Crystal; Symmetry; Case; Functional; Remark; Result
Hf₃CrAl₂C₂; P3m1, no. 156; -; GGA-PBEsol; doubtful: the average over energy may be far from the value at the Fermi level itself, and can even change the other way; electronic density of states near the Fermi level (within about 0.2 eV) 0.452 states/eV per atom
Gd₂CoAl₄Si₂; I4/mmm, no. 139; +1.5% shear deformation between [110] and [001]; GGA-PBEsol; -; "electronic density of states near the Fermi level (within about 0.2 eV) 0.376 states/eV per atom; spin polarization near E_F -27.22 %; highest spin magnetic moment among all atomic sites 6.829 Bohr magnetons; strain energy E_s 0.734 meV per atom; σ_shear 0.878 GPa"
YCoIr₄; Cmmm, no. 65; at 2.5 gigapascals; r2SCAN+rVV10; -; electronic density of states near the Fermi level (within about 0.2 eV) 1.236 states/eV per atom
ordered Sn₂Ge₀.₅Si₀.₅C; Pm, no. 6; under uniaxial strain of +4.5% in the [100] direction, other dimensions fixed; rMS-RPBEl; -; electronic density of states near the Fermi level (within about 0.2 eV) 0.239 states/eV per atom
Ru₃PtNiAl₅; P4mm, no. 99; +3% shear deformation between [001] and [100]; optPBE-vdW; -; electronic density of states near the Fermi level (within about 0.2 eV) 0.407 states/eV per atom
LaErAg₂Si₂; P3̄m1, no. 164; -; r²SCAN; -; "electronic density of states near the Fermi level (within about 0.2 eV) 0.723 states/eV per atom; spin polarization near E_F -77.40 %; highest spin magnetic moment among all atomic sites 2.826 Bohr magnetons"
Y2Ag2In3; C2/m; -; r²SCAN; -; electronic density of states near the Fermi level (within about 0.2 eV) 0.407 states/eV per atom
Ti₈Ge; I4/mmm, no. 139; -; WC; -; electronic density of states near the Fermi level (within about 0.2 eV) 1.242 states/eV per atom
Co₃CuAl₃; R3m, no. 160; +3% strain applied along the [0001] axis; HSEsol; -; "electronic density of states near the Fermi level (within about 0.2 eV) 0.350 states/eV per atom; spin polarization near E_F -32.01 %; highest spin magnetic moment among all atomic sites 2.124 Bohr magnetons"
Ni₃Te₄; R3̄m, no. 166; at 15 gigapascals; optB88-vdW; -; electronic density of states near the Fermi level (within about 0.2 eV) 0.630 states/eV per atom
SnWSSe₃; Pm, no. 6; -; r2SCAN-L; -; electronic density of states near the Fermi level (within about 0.2 eV) 0.245 states/eV per atom
Cd2SeTe; P4/nmm; -; rev-vdW-DF2; -; electronic density of states near the Fermi level (within about 0.2 eV) 0.360 states/eV per atom
UNiAs2; P4/nmm; -; LDA+SOC; not the ground state; "electronic density of states near the Fermi level (within about 0.2 eV) 1.446 states/eV per atom; highest spin magnetic moment among all atomic sites 0.887 Bohr magnetons; highest atom-resolved orbital moment m_L in absolute value 1.586 Bohr magnetons"
Ta₂Pd; I4/mcm, no. 140; -; SOGGA; -; electronic density of states near the Fermi level (within about 0.2 eV) 0.941 states/eV per atom
Zr4Pd3Au; Pm; -; AM05; -; electronic density of states near the Fermi level (within about 0.2 eV) 1.024 states/eV per atom
PtCu₆Pb; P6̄m2, no. 187; -; r²SCAN; doubtful: the k-mesh, or the interpolation on it, may be too coarse; electronic density of states near the Fermi level (within about 0.2 eV) 0.239 states/eV per atom